Computed values

- monoclinic HfO2 (space group P21/c), Fe interstitial defect, net charge: +3, number of unpaired electrons: 3: PBEsol distance from Fe to O (the 2 nearest O) 1.81 Å, stretching force constant between Fe and O (the 2 nearest O) 13.6 eV/Å², distance from Fe to O (the 3rd to 4th nearest O) 1.86 Å, stretching force constant between Fe and O (the 3rd to 4th nearest O) 11.2 eV/Å², distance from Fe to Hf (the 2 nearest Hf) 2.55 Å, stretching force constant between Fe and Hf (the 2 nearest Hf) 8.4 eV/Å²
- ZnInGaO4 (space group R3m), interstitial Fe, ordered model, charge +3, 5 unpaired electrons: HSE06 distance from Fe to O (the 5th to 6th nearest O) 2.28 Å, stretching force constant between Fe and O (the 5th to 6th nearest O) -1.5 eV/Å², distance from Fe to Zn (the 3 nearest Zn) 2.46 Å, stretching force constant between Fe and Zn (the 3 nearest Zn) 6.6 eV/Å²
- alpha-Ga2O3 (space group R-3c), interstitial Fe, charge +2, 4 unpaired electrons: r2SCAN distance from Fe to O (the 6 nearest O) 2.06 Å, stretching force constant between Fe and O (the 6 nearest O) 5.5 eV/Å², distance from Fe to Ga (the 2 nearest Ga) 2.31 Å, stretching force constant between Fe and Ga (the 2 nearest Ga) 9.0 eV/Å²